Simulation summary

AlGe2TaO6 [P4/mmm], at p = 20 GPa by HSE06@PBE => calculated E_gap 2.3 eV
ordered In0.8Al0.2P0.6Sb0.4 [Cm] by PET-OMat-S+D3(BJ) (machine-learned potential) => lowest ω_opt(Γ) (< 0 if imaginary) 31.65 cm-1